Calculated properties

calcium hafnium sulfide (CaHfS3) (No. 156) by r2SCAN meta-GGA => reciprocal of the direction-averaged inverse hole effective mass 0.672 m₀
Hf3Si3N8 (C2) by r2SCAN meta-GGA (remark: doubtful) => reciprocal of the direction-averaged inverse hole effective mass 3.542 m₀
PbSe2Te2Zn3 (No. 8) by GLLB-SC => reciprocal of the direction-averaged inverse hole effective mass 0.574 m₀
6H-silicon carbide by LAK => reciprocal of the direction-averaged inverse hole effective mass 0.601 m₀; vs measured: hole mass 1 m_e (6H)
SnSi9 (I-4) by GLLB-SC => reciprocal of the direction-averaged inverse hole effective mass 0.230 m₀
ordered In0.5Ga1.5O3 (No. 146), +1% isotropic strain within the (0001) plane by DFT-LDA => reciprocal of the direction-averaged inverse hole effective mass 1.583 m₀, E_strain 2.586 meV atom⁻¹, half-trace of the in-plane stress tensor (compression negative) 4.338 GPa
Au3CsO2 (No. 164), -1.5% isotropic strain within the (10-10) plane by TPSS => reciprocal of the direction-averaged inverse hole effective mass 0.601 m₀
tin monoxide (SnO) (No. 31) by r2SCAN+rVV10 => reciprocal of the direction-averaged inverse hole effective mass 0.727 m₀
HgPbSe2, 2D sheet, isotropic in-plane strain of +1.5% by DFT (PBEsol) (remark: doubtful: the gap is so narrow that the bands may be inverted) => reciprocal of the direction-averaged inverse hole effective mass 0.065 m₀
La3Si2N3O4 (I-4m2) by r2SCAN meta-GGA => reciprocal of the direction-averaged inverse hole effective mass 1.061 m₀
Tl2CdSe2O6 (R-3m) by r2SCAN meta-GGA => reciprocal of the direction-averaged inverse hole effective mass 1.317 m₀
BaHf2O6Sr (No. 123), +1.2% [001] uniaxial strain by DFT (PBEsol) (remark: doubtful) => reciprocal of the direction-averaged inverse hole effective mass 1.191 m₀
ordered W0.5Mo0.5O2 (No. 187) by PBE+D3(BJ) => reciprocal of the direction-averaged inverse hole effective mass 0.499 m₀, arithmetic mean of the Voigt and Reuss shear moduli 59.06 GPa, Young's modulus (Voigt–Reuss–Hill average) 149.7 GPa, elastic constant C11 505.5 GPa, elastic constant C12 173.8 GPa
aluminum tantalate (AlTaO4) (No. 12), -1% isotropic strain within the (001) plane by DFT (PBE) => reciprocal of the direction-averaged inverse hole effective mass 2.586 m₀
cesium thallium trichloride (CsTlCl3) (No. 225), -2% [111] uniaxial strain by r2SCAN meta-GGA => reciprocal of the direction-averaged inverse hole effective mass 0.612 m₀, E_strain 0.468 meV atom⁻¹, uniaxial stress σ (positive in tension) -0.216 GPa
Li4O8SeTe (No. 38) by SCAN (remark: doubtful) => reciprocal of the direction-averaged inverse hole effective mass 2.488 m₀